Simulation summary

Task: estimate the PET-OMat-S (machine-learned potential) result for Hg₂PbGeP₄ [I4̄, tetragonal].
Answer: volume 26 Å³/atom

Task: estimate the rev-vdW-DF2 result for WSTe [R3m, rhombohedral] (pressure: 4.5 GPa).
Answer: volume 20 Å³/atom

Q: What does DFT (PBEsol) give for MgHg₃Se₂Te₂ [P3m1, trigonal] (pressure: 8 GPa)?
A: The volume is 27 Å³/atom.

Q: What does PET-OMat-S (machine-learned potential) give for Na2ZnSiTe4 [I-4]?
A: The volume is 34 Å³/atom.

Q: What does PET-OMAD-S (machine-learned potential) give for KNa2P [Pmmn]?
A: The volume is 28 Å³/atom.

Q: What does r2SCAN meta-GGA give for SrCu₄Ag [R3m, rhombohedral]?
A: The volume is 17 Å³/atom.

Q: What does r2SCAN+D3(BJ) give for RbK₂ScCl₆ [R3̄, rhombohedral] (under uniaxial strain of +1.5% in the [112̄0] direction)?
A: The volume is 31 Å³/atom.

Task: estimate the DFT (PBEsol) result for B₇AlN₈ [P3m1, trigonal].
Answer: volume 6 Å³/atom